Computed values

compound	space group	case	functional	remark	result
CoSi	P213	free-standing 0.66 nm thick (100) film, 12 atomic layers, both faces Co/Si-terminated and cut 0.87 Å above the next Co/Si layer, with 5.2 O atoms/nm² adsorbed in an ordered layer on the top face, 300 K, current along the more conductive in-plane <100> axis	RPBE on rescaled r2SCAN geometries	not checked against measurements	width-normalized ballistic conductance at ΔEF = -0.2 eV 2.28 G₀/nm; width-normalized ballistic conductance at ΔEF = -0.1 eV 2.35 G₀/nm; width-normalized ballistic conductance at ΔEF = +0.1 eV 2.37 G₀/nm; width-normalized ballistic conductance at ΔEF = +0.2 eV 2.86 G₀/nm
Ir	Fm-3m, cubic	self-supporting film (orientation (111), thickness 0.67 nm), slab of 3 atomic layers, ordered H adlayer (7.8 atoms/nm²) on the top surface, 300 K, transport along [1-21]	PBEsol on rescaled r2SCAN geometries	not checked against measurements	width-normalized ballistic conductance at ΔEF = -0.2 eV 14.6 G₀/nm; width-normalized ballistic conductance at ΔEF = -0.1 eV 14.2 G₀/nm; width-normalized ballistic conductance at ΔEF = +0.1 eV 13.6 G₀/nm; width-normalized ballistic conductance at ΔEF = +0.2 eV 14.7 G₀/nm
AlRh	Pm-3m, cubic	self-supporting film (orientation (110), thickness 0.63 nm), slab of 3 atomic layers, ordered H adlayer (8 atoms/nm²) on the top surface, 300 K, transport along [001]	PBEsol on rescaled r2SCAN geometries	not checked against measurements	ballistic conductance per unit width 6.28 G₀/nm; conductance per unit cross-section in the ballistic limit 0.772 ×10¹⁵ S/m²; Sharvin conductance per unit area relative to the bulk value 1.60; CRTA conductivity divided by the bulk value at identical τ 1.27; ballistic conductance ratio G/G_clean (same crystallographic direction) 0.914
NbAs	I41md	free-standing 0.59 nm thick (001) film, 4 atomic layers, unlike faces with the top one Nb-terminated, 300 K, current along the less conductive in-plane <100> axis	r²SCAN	not checked against measurements; magnetic here, unlike the bulk, perhaps spuriously	ballistic conductance per unit width 2.31 G₀/nm; conductance per unit cross-section in the ballistic limit 0.303 ×10¹⁵ S/m²; Sharvin conductance per unit area relative to the bulk value 6.01; CRTA conductivity divided by the bulk value at identical τ 3.91; majority-spin fraction of the ballistic conductance 51 %
WSi2	I4/mmm, tetragonal	self-supporting film (orientation (110), thickness 1.36 nm), 6 atomic layers thick, [1-1-1] transport direction, T = 300 K	RPBE on rescaled r2SCAN geometries	not checked against measurements	ballistic conductance per unit width 7.98 G₀/nm; conductance per unit cross-section in the ballistic limit 0.449 ×10¹⁵ S/m²; Sharvin conductance per unit area relative to the bulk value 2.82; CRTA conductivity divided by the bulk value at identical τ 1.27
Co	P63/mmc	free-standing 0.43 nm thick (10-10) film, 4 atomic layers, both faces Co-terminated and cut 0.71 Å above the next layer, 300 K, current along [0001]	GGA-PBEsol	not checked against measurements	width-normalized ballistic conductance at ΔEF = -0.2 eV 6.10 G₀/nm; width-normalized ballistic conductance at ΔEF = -0.1 eV 6.14 G₀/nm; width-normalized ballistic conductance at ΔEF = +0.1 eV 7.76 G₀/nm; width-normalized ballistic conductance at ΔEF = +0.2 eV 8.02 G₀/nm
TiSi2	Fddd, orthorhombic	self-supporting film (orientation (111), thickness 0.5 nm), 8-atomic-layer slab, Si termination on both sides, each truncated 0.28 Å above the underlying Si layer, current in the [1-10] direction at 300 K, axes chosen so that a < b < c	PBEsol on rescaled r2SCAN geometries	not checked against measurements; partly reconstructed from the ideal cut	width-normalized ballistic conductance at ΔEF = -0.2 eV 2.30 G₀/nm; width-normalized ballistic conductance at ΔEF = -0.1 eV 2.45 G₀/nm; width-normalized ballistic conductance at ΔEF = +0.1 eV 1.74 G₀/nm; width-normalized ballistic conductance at ΔEF = +0.2 eV 1.46 G₀/nm
Pt	Fm-3m, cubic	self-supporting film (orientation (111), thickness 1.81 nm), 8 atomic layers thick, [1-21] transport direction, T = 300 K	RPBE on rescaled PBEsol geometries	not checked against measurements	ballistic conductance per unit width 40.5 G₀/nm; conductance per unit cross-section in the ballistic limit 1.70 ×10¹⁵ S/m²; Sharvin conductance per unit area relative to the bulk value 0.833; CRTA conductivity divided by the bulk value at identical τ 0.695
Rh	Fm-3m, cubic	self-supporting film (orientation (111), thickness 1.1 nm), 5 atomic layers thick, [1-21] transport direction, T = 300 K	r²SCAN	not checked against measurements; magnetic here, unlike the bulk, perhaps spuriously; functionals differ widely on its moments	ballistic conductance per unit width 24.6 G₀/nm; conductance per unit cross-section in the ballistic limit 1.73 ×10¹⁵ S/m²; Sharvin conductance per unit area relative to the bulk value 0.752; CRTA conductivity divided by the bulk value at identical τ 0.616; fraction of the ballistic conductance carried by the more conductive spin channel 50 %
CoSi2	Fm-3m	free-standing 0.75 nm thick (110) film, 4 atomic layers, 300 K, current along [001]	RPBE on rescaled r2SCAN geometries	not checked against measurements	ballistic conductance per unit width 6.38 G₀/nm; conductance per unit cross-section in the ballistic limit 0.649 ×10¹⁵ S/m²; Sharvin conductance per unit area relative to the bulk value 0.825; CRTA conductivity divided by the bulk value at identical τ 0.451
Al2Cu	I4/mcm, tetragonal	self-supporting film (orientation (110), thickness 0.99 nm), 9-layer slab, Al-terminated on both sides, outermost Al–Al interlayer spacing 1.35 Å before relaxation, ordered H adlayer on the top surface at 4.9 atoms/nm², transport along [1-1-1] at 300 K	PBEsol on rescaled r2SCAN geometries	not checked against measurements	width-normalized ballistic conductance at ΔEF = -0.2 eV 9.36 G₀/nm; width-normalized ballistic conductance at ΔEF = -0.1 eV 9.32 G₀/nm; width-normalized ballistic conductance at ΔEF = +0.1 eV 7.33 G₀/nm; width-normalized ballistic conductance at ΔEF = +0.2 eV 6.38 G₀/nm
Al	Fm-3m, cubic	self-supporting film (orientation (111), thickness 0.92 nm), 4 atomic layers thick, [10-1] transport direction, T = 300 K	PBEsol on rescaled r2SCAN geometries	not checked against measurements	width-normalized ballistic conductance at ΔEF = -0.2 eV 15.2 G₀/nm; width-normalized ballistic conductance at ΔEF = -0.1 eV 15.8 G₀/nm; width-normalized ballistic conductance at ΔEF = +0.1 eV 16.2 G₀/nm; width-normalized ballistic conductance at ΔEF = +0.2 eV 16.6 G₀/nm
WC	P-6m2, hexagonal	self-supporting film (orientation (0001), thickness 4.97 nm), conduction along [11-20] at 300 K, 35 layers of atoms, each face ending in tungsten	RPBE on rescaled r2SCAN geometries	not checked against measurements; its bands differ slightly from the self-consistent ones	ballistic conductance per unit width 19.3 G₀/nm; conductance per unit cross-section in the ballistic limit 0.300 ×10¹⁵ S/m²; Sharvin conductance per unit area relative to the bulk value 1.09; CRTA conductivity divided by the bulk value at identical τ 1.08
TaN	P-6m2, hexagonal	self-supporting film (orientation (0001), thickness 1.3 nm), conduction along [11-20] at 300 K, 9 layers of atoms, each face ending in tantalum	r²SCAN	not checked against measurements; magnetic here, unlike the bulk, perhaps spuriously; functionals differ widely on its moments; another spin state competes	width-normalized ballistic conductance at ΔEF = -0.2 eV 9.27 G₀/nm; width-normalized ballistic conductance at ΔEF = -0.1 eV 7.61 G₀/nm; width-normalized ballistic conductance at ΔEF = +0.1 eV 5.67 G₀/nm; width-normalized ballistic conductance at ΔEF = +0.2 eV 5.01 G₀/nm
NiSi	Pnma, orthorhombic	self-supporting film (orientation (001), thickness 0.84 nm), atomic layers: 12, termination: Si on Ni (both surfaces), as-cut outer layer spacing: 0.59 Å, adsorbate: Cl (ordered, top surface), coverage: 5.9 atoms/nm², temperature: 300 K, current direction: [010]	RPBE on rescaled r2SCAN geometries	not checked against measurements	ballistic conductance per unit width 5.82 G₀/nm; conductance per unit cross-section in the ballistic limit 0.531 ×10¹⁵ S/m²; Sharvin conductance per unit area relative to the bulk value 0.943; CRTA conductivity divided by the bulk value at identical τ 0.776
TiSi	Pnma, orthorhombic	self-supporting film (orientation (100), thickness 1.3 nm), 16 atomic layers thick, terminated on each side by Ti 0.86 Å above the next Si plane before relaxation, current in the [010] direction at 300 K	RPBE on rescaled r2SCAN geometries	not checked against measurements; very sensitive to the Fermi level	ballistic conductance per unit width 2.54 G₀/nm; conductance per unit cross-section in the ballistic limit 0.149 ×10¹⁵ S/m²; Sharvin conductance per unit area relative to the bulk value 0.593; CRTA conductivity divided by the bulk value at identical τ 0.308